Crystal & Symmetry & System & Functional & Remark & Result \\
\hline
a-Ga-Zn-O (cation ratio Ga:Zn = 1:5) & - & O atom (bonded to 3 Ga; 3.79 Å from the defect) at interstitial H (charge -1; as a hydroxyl; nearest metals Zn at 2.4 Å, Ga at 2.4 Å, Zn at 2.5 Å, Zn at 2.7 Å and Zn at 2.7 Å) & LAK on r2SCAN geometries & such values missed their lab check; a learned potential made the glass; metals trap two of the electrons, and in HSE06 such forms are almost never as stable as charge +1; includes a lasting rearrangement of the glass & nuclear quadrupole coupling constant C_Q of ¹⁷O 4.89 MHz \\
2H-aluminum nitride & - & V_Al–V_N center, net spin 1 μB at charge -1 and 0 μB at charge -2 & DD-r2SCAN & such values missed their lab check & lattice relaxation energy in charge state -1, starting from the relaxed structure of charge state -2 1.01 eV; Huang-Rhys parameter for charge state -1, from the relaxed geometry of charge state -2 23; ħΩ (charge -1, -1/-2 configuration coordinate) 38 meV; lattice relaxation energy in charge state -2, starting from the relaxed structure of charge state -1 1.24 eV; Huang-Rhys parameter for charge state -2, from the relaxed geometry of charge state -1 25; ħΩ (charge -2, -1/-2 configuration coordinate) 45 meV \\
reconstructed amorphous Al2O3 with OH, plus 7.2 HCl per nm² & - & recoil ejection of HCl from the surface, kick along the outward normal to the group HCl as a whole, which has no covalent bonds to the surface and whose Cl is outermost, 1.11 nm² cell at 0 K & r2SCAN molecular dynamics & not checked against measurements; may be off, as the trajectory didn't conserve energy well; a learned potential made the glass & estimated asymptotic outward kinetic energy of HCl for an initial recoil energy of 0.3336 eV 0.02 eV \\
amorphous phase of InGaZnO4 & - & one Kr atom, at one cell's bottleneck, centred 1.64 Å from the nearest atom of the undisturbed glass, closest contact Kr to Zn 2.60 Å & rev-vdW-DF2 on r2SCAN+rVV10 geometries & not checked against measurements; a learned potential made the glass; bonds of the glass change; the gas only turns or shifts at the saddle; one of the path's saddles is unconfirmed, so the barrier may be too low; a lower path may be missing & activation energy of permeability (peak of the lowest-barrier path across the glass, gas-phase reference) 5.13 eV; migration barrier from the lowest-energy site to the highest saddle point on the most favorable path through the glass 3.83 eV \\
(100) ScF3 at the fivefold site & - & reaction Sc(acnac)3* → Sc vacancy + Sc(acnac)3(g) (acnac = 4-iminopent-2-en-2-olate) at a top Sc atom (originally bonded to 5 F), 1.62 nm² cell & r2SCAN+rVV10 & not checked against measurements; a state may be metastable; crowded by its periodic images; includes a rearrangement of the surface; the vacancy's form may be peculiar to r2SCAN+rVV10 & energy cost of releasing the etch product from the surface into the gas phase 4.18 eV \\
cluster of 4 manganese atoms on a bare (10-10)-oriented wurtzite ZnO substrate & - & lowest flat-lying form & r2SCAN+rVV10 & the flat form isn't level & smallest Mn-Mn separation within the cluster 2.55 Å; distance to the nearest surface O atom 1.94 Å; Bader net charge on the supported cluster (positive = electron-deficient) 1.87 e; μ_spin(cluster), Hirshfeld 0.2 Bohr magnetons; energy to detach the cluster from the support with its shape held frozen (positive if bound) 7.48 eV \\
SiF3I* → SiF2I* + F* on Si-terminated HfSi(210) (b < c < a) & - & - & optB88-vdW//rev-vdW-DF2 & not checked against measurements & energy change of the surface reaction, each species adsorbed on its own -1.52 eV \\
bare (10-10) face of beta-Si3N4 & - & C atom (in C2H3O2; bonded to 3 H and C) of reacted acetic acid (split into C2H3O2 (on Si) and H (on N)), coverage 0.76 per nm² & PBEsol ΔSCF on r2SCAN+rVV10 geometries & its lab check passed, but had no case like this; other products may be lower; less sure, as electrons probably drifted into a level that the hole pulls down & C 1s core-level binding energy (CLBE, from the surface's pre-adsorption vacuum level, aligned to one measured peak) 292.47 eV \\
Ge on Ta's site in amorphous Ta50C25N25 & - & mean over sites & PBEsol on r2SCAN geometries & not checked against measurements; a learned potential made the glass & E_sub (vs. bulk Ge and bulk Ta) 2.95 eV \\
slab of Ge(111) whose top-layer atoms are each capped with one H & - & etch step (*Ge)SiI3 + H(g) → *Ge• + SiHI3(g) (H• breaking the last Si-Ge back bond, from the Si side), 1.25 nm² cell & HSE06-D3(BJ)//r2SCAN+rVV10 & its k-points omit Γ, so the gap may be too wide & computed HOMO–LUMO gap of the thin slab before the step, including surface states 1.82 eV; E_HOMO (slab, before reaction, vs. vacuum) -5.10 eV; position of the slab's lowest empty level prior to reaction, with the vacuum level set to zero -3.28 eV; computed E_LUMO − E_HOMO of the reacted thin slab (surface states counted, any gas product removed) 0.91 eV; position of the slab's highest occupied electronic level after the step and loss of any gaseous product (vacuum level set to zero) -4.88 eV; vacuum-referenced energy of the slab's lowest unoccupied state after reaction and desorption of any volatile product -3.97 eV \\
Si-Si scission by OH⁻(aq) (Si model cluster: SiH(SiH3)2-SiH3) & - & 2 further explicit waters, etchant at 1 mol/L, associative path & B3LYP-D4/C-PCM & this method missed its lab check & rise in G at 25 °C evaluated between the same two points as the ωB97M-V barrier 69.5 kJ/mol \\
Ti5Si3 & P63/mcm & Mg on Ti's site, the lowest of the inequivalent sites, rich limits set by the pure elements or spontaneous vacancies, ignoring other compounds & r²SCAN & not checked against measurements & dissolution energy of Mg from bulk Mg (Ti-rich) 1.45 eV; dissolution energy of Mg from bulk Mg (Si-rich) 0.15 eV \\
ZrO2 in the tetragonal P42/nmc phase with 3.12% strontium and 6.25% niobium substitution on the cation sublattice & - & stress-free, one quasi-random Zr29Nb2SrO64 cell & r2SCAN+rVV10 & not checked against measurements & mean electronic dielectric constant 5.14 \\
initially bare Ag(100), after adsorbing 9.0 F per nm² & - & reaction 1/2 F2(g) → F(surface), 1.33 nm² cell & r2SCAN+rVV10 & this method missed its lab check & ΔEr averaged over coverage from 0 to this value -2.84 eV; average reaction energy from 6.0 per nm² to this coverage -2.55 eV \\
amorphous In-Ga-Zn oxide (In:Ga:Zn = 3:2:1) & - & In atom (bonded to 6 O; 3.73 Å from the defect) at interstitial H (charge -1; as H on metal; nearest metals Ga at 1.6 Å, Ga at 2.9 Å, In at 3.0 Å, Zn at 3.5 Å and Ga at 3.5 Å) & LAK on r2SCAN geometries & such values missed their lab check, which had only other elements; a learned potential made the glass; usually not the lowest form at this charge; the sign means little, as η is near 1 & ¹¹⁵In NMR quadrupolar coupling parameter C_Q 159 MHz \\
a-InGaZnO (In:Ga:Zn = 2:3:1) & - & In atom (neighbours O at 2.05, 2.05, 2.14, 2.27 and 2.50 Å; nearest metal Ga at 3.12 Å; 2.28 Å from the defect) at an O vacancy (charge +2; the missing O was bonded to 2 In, 1 Ga and 1 Zn; nearest metals In at 2.3 Å, In at 2.6 Å, Zn at 2.7 Å, Ga at 2.7 Å and In at 3.4 Å) & HSE06 on r2SCAN geometries & such values missed their lab check, which had only other elements; a learned potential made the glass & ¹¹⁵In NMR quadrupolar coupling parameter C_Q -288 MHz; ηQ 0.85 \\
molybdenum & Im-3m & Ta randomly substituted for Mo, 25.0 per 100 lattice sites, atoms at rest, averaged over directions & r2SCAN + Kubo-Greenwood on PBEsol geometries & the extrapolation to zero broadening is over 20% unsure; spin-orbit coupling, which is left out, would probably raise it & residual electrical resistivity 6.6 μΩ cm; specific residual resistivity of the defects ρ0/c 0.26 μΩ cm per % of sites \\
single-silanol-terminated (101) surface of α-cristobalite SiO2 with a hydroxyl density of 4.9 nm⁻² & - & etch step (*O)SiF(CH3)2 + HCl(g) → *OH + SiClF(CH3)2(g) (HCl breaking the last Si-O back bond), 1.63 nm² cell & transition-state theory on HSE06-D3(BJ)//r2SCAN+rVV10 & r2SCAN+rVV10 missed its lab check on barriers & log10 of the elementary-step rate per free surface site in s⁻¹ from the gas at p = 1 Torr and T = 25 °C -13.3; log10 of the elementary-step rate per free surface site in s⁻¹ from the gas at p = 1 Torr and T = 250 °C -6.5; log10 of the elementary-step rate per free surface site in s⁻¹ from the gas at p = 1 Torr and T = 600 °C -2.7; log10 of the rate constant in s⁻¹ for passage from the adsorbed state through the TS at 25 °C -10.2; log10 of the rate constant in s⁻¹ for passage from the adsorbed state through the TS at 250 °C -0.7; log10 of the rate constant in s⁻¹ for passage from the adsorbed state through the TS at 600 °C 4.4 \\
gaseous BMe2(StBu) & - & name: (tert-butanethiolato)dimethylborane & binary-encounter-Bethe (BEB) theory on G0W0 levels//ωB97X-D3(BJ) & not checked against measurements & Maxwellian electron-impact ionization rate coefficient at Te = 2 eV 5.7e-16 m³/s; Maxwellian electron-impact ionization rate coefficient at Te = 3 eV 4.8e-15 m³/s; Maxwellian electron-impact ionization rate coefficient at Te = 5 eV 3.2e-14 m³/s; Maxwellian electron-impact ionization rate coefficient at Te = 10 eV 1.7e-13 m³/s \\
monoclinic ZrO2 & P21/c & Ge on Zr's site next to Mg on Zr's site, charge -1, spin 1/2, about C1 symmetry, nucleus: Mg with 6 O at 2.07 to 2.32 Å, part of the defect, 2.91 Å from the atom with the most spin & DD-PBE0 on HSE06 geometries & this charge is never the stable one; the isotropic part lacks core polarization & isotropic part of the ²⁵Mg hyperfine tensor 0.21 MHz; ²⁵Mg axial hyperfine parameter b (A∥ = a + 2b) -0.17 MHz \\
initially bare Au(111), after adsorbing 20.6 F per nm² & - & 0.87 nm² cell & r2SCAN+rVV10 & a rebuilt layer, which a real surface needn't reach & mean QTAIM (Bader) atomic charge of added F bonded to 1 Au -0.55 e; r(F-Au), average bond length for added F atoms bonded to 1 Au 1.925 Å \\
gaseous BiPh2 & - & name: diphenylbismuth & G0W0@ωB97X-D3(BJ)//ωB97X-D3(BJ) & not checked against measurements & binding energy of occupied level 13 counted down from the HOMO, degenerate levels counted once 14.8 eV; binding energy of occupied level 14 counted down from the HOMO, degenerate levels counted once 15.2 eV; binding energy of occupied level 15 counted down from the HOMO, degenerate levels counted once 16.6 eV; binding energy of occupied level 16 counted down from the HOMO, degenerate levels counted once 16.9 eV; binding energy of occupied level 17 counted down from the HOMO, degenerate levels counted once 17.8 eV; binding energy of occupied level 18 counted down from the HOMO, degenerate levels counted once 18.1 eV \\
amorphous In-Ga-Zn oxide (In:Ga:Zn = 4:1:1) & - & O atom (bonded to 2 In, 1 Ga and 1 Zn; 3.68 Å from the defect) at an O vacancy with one H 4.1 Å away (charge -1; as H on metal; the missing O was bonded to 3 In and 1 Ga; the metals nearest to the vacant site are In at 1.6 Å, In at 1.7 Å, In at 2.5 Å, In at 3.3 Å and In at 3.4 Å) & HSE06 on r2SCAN geometries & such values missed their lab check; a learned potential made the glass; it may ionize in a larger cell; metals trap two of the electrons, and in HSE06 such forms are almost never as stable as charge +1 & nuclear quadrupole coupling constant C_Q of ¹⁷O 4.75 MHz \\
[Cr(C2O4)(OH)(H2O)3] in water & - & octahedral, quartet, ligand bound by 2 carboxyl O; ligand, in any protonation state: oxalate & ωB97M-V/SMD//B3LYP-D4 with no outer waters & - & Cr–O(carboxy) WBI 0.43; Wiberg bond order of the Cr–hydroxide bond 0.66; lowest Cr–OH2 Wiberg bond index 0.24; WBI_max(Cr–OH₂) 0.28 \\